According to r2SCAN, an O atom (bonded to 2 In and 1 Ga; 3.26 Å from the defect) at an O vacancy (charge +2; the missing O was bonded to 2 In and 1 Ga; nearest metals Ga at 2.1 Å, In at 2.5 Å, In at 2.7 Å, In at 3.1 Å and In at 3.2 Å) in amorphous In-Ga oxide (In:Ga = 3:1) (remark: not checked against measurements; a learned potential made the glass; without the cell's charged background, about 0.2 eV higher per unit of positive charge; with the core hole its sign may differ) has an initial-state oxygen 1s core-electron binding energy minus its mean value in the film without defects of -0.22 eV and a defect-induced initial-state shift in the O 1s binding energy of the same atom of 0.12 eV.
At the DD-PBE0 on HSE06 geometries level, the (Mn_Ga + Sn_Ga) complex in gallium(III) nitride (charge +1, spin 2, about C1 symmetry, nucleus: Ga with 4 N at 1.92 to 1.96 Å, 3.26 Å from the atom with the most spin) (remark: the isotropic part lacks core polarization) shows a ⁶⁹Ga isotropic hyperfine coupling of 18.5 MHz and a Ga-69 dipolar hyperfine constant A_dip (A∥ = A_iso + 2A_dip) of 1.15 MHz.
At the B3LYP-D4/C-PCM level, aqueous-phase In–N bond scission by HF + H3O⁺ in the InN model cluster InCl2(H2O)-NHIn(OH)2(H2O) (3 further explicit waters, etchant at 1 mol/L, its parts already together, a path on which the metal first binds the new group) (remark: this method missed its lab check; the metal has fewer neighbors than in many solids, so may react far more easily than its film; the metal may hold too few waters; ωB97M-V's barriers on metals are below measured ones; forms with a further bridge, which can be much lower, were left out) shows a Gibbs free energy increase at 25 °C between the two points that define the ωB97M-V barrier of 75.8 kJ mol⁻¹.
According to r2SCAN+rVV10, Ga-Lu codoped zincblende AlN with 16.7% and 16.7% of the cations replaced, respectively (stress-free, one quasi-random Al32Ga8Lu8N48 cell) has an effective number of nearest neighbors of Al of 4.0, an average first-shell bond length of Al of 1.904 angstrom, an effective number of nearest neighbors of Lu of 4.0, an average first-shell bond length of Lu of 2.146 angstrom, an effective number of nearest neighbors of Ga of 4.0 and an average first-shell bond length of Ga of 1.964 angstrom.
According to rev-vdW-DF2, an ordered monolayer of the thiol C4H10S (R-SH → RS* + H*, R = butyl, H* on a surface anion) on bare tetragonal SrTiO3(001), TiO2-ended (3.3 molecules per nm², 1 per cell) (remark: not checked against measurements) has an energy change per molecule on reaction of the gas with the uncoated surface (negative if energy is released) of -1.29 eV and a ΔE_rxn per unit area (vs uncoated surface + gas, negative if exothermic) of -4.3 eV/nm².
At the r2SCAN level, the substitutional-interstitial Ti-O pair (Ti on the Co site) in cubic cobalt [Fm-3m, cubic] (108-site supercell, 1.89 Å apart, sharing 4 host neighbours, O beside 5 Co) shows a magnetic moment on the Ti atom of 0.58 μ_B and a magnetic moment on the O atom of 0.10 μ_B.
According to HSE06 on r2SCAN geometries, an O atom (bonded to 2 In and 1 Zn; 3.90 Å from the defect) at an O vacancy (charge 0; the missing O was bonded to 1 In, 1 Ga and 1 Zn; nearest metals Ga at 1.4 Å, Zn at 1.6 Å, In at 2.1 Å, Zn at 3.3 Å and Zn at 3.4 Å) in amorphous phase of In-Ga-Zn-O with 5:1:3 cation stoichiometry (remark: such values missed their lab check; a learned potential made the glass) has a NQCC C_Q for ¹⁷O of 4.33 MHz.
At the r2SCAN level, wurtzite Al0.75Sc0.25N with Be on 2.08% of the cation sites and O on 2.08% of the anion sites (stress-free, one quasi-random Al35Sc12BeN47O cell, uniform polarization reversal through the layered hexagonal structure) (remark: the same calculation in r2SCAN+rVV10 missed its lab check; real films switch at far lower fields) shows an intrinsic E_c from the steepest slope of the path (forward) of 18.5 MV/cm and a backward-switching intrinsic E_c, from the steepest gradient of the energy–polarization path of 17.9 MV/cm.
At the ωB97X-D3(BJ) level, the transition state of the gas-phase abstraction Sc(Me-amd)Cp2 + H → Sc(CH3NC(CH3)NCH2)Cp2 + H2 (doublet path; Me-amd: N,N'-dimethylacetamidinate) shows a C···H separation in the bond undergoing cleavage of 1.24 angstrom, a Mayer bond order of the scissile carbon–hydrogen bond of 0.65, a d(H–H) of the forming bond of 1.11 angstrom and a H-H Mayer bond order (forming bond) of 0.30.
At the HSE06 (relaxed in HSE06) level, H_i defect in amorphous In-Ti oxide, cation ratio In:Ti = 5:1 (155-atom sample no. 3) (remark: a learned potential made the glass; not checked against measurements; the RPA puts such levels lower in energy) shows an E_c − E(+1/-1) between the ground-state sites of the two charge states (q = -1: hydride only) of -0.89 eV and a (+1/-1) charge transition level below the conduction band minimum, between the most stable site of each charge state of -0.47 eV.
At the HSE06 on r2SCAN geometries level, MgZnO2 in space group Pmc2₁ doped to 2.6×10²¹ cm⁻³ with Sb on the Mg sublattice (12.5% of sites) (ordered alloy, periodic array of neutral dopants, at the undoped r2SCAN lattice, site symmetry m, no spin-orbit coupling) (remark: not checked against measurements) shows a theoretical intrinsic band gap of the host material of 3.845 eV.
At the HSE06-D3(BJ) level, the band of the O-H stretch of weakly hydrogen-bonded OH bonded to Hf and Si (one mode per cell) at the reacting site after the step O-HfBr3* + NH3 → O-HfBr2(NH2)* + HBr (earlier: HfBr4 binds at O-H and loses Br as HBr) on α-cristobalite SiO2(101) with a single-silanol density of 4.9 nm⁻² (1.6 nm² cell) (remark: such values missed their lab check in r2SCAN+rVV10; the product may have lower forms) shows a harm. freq. of 3735 cm-1.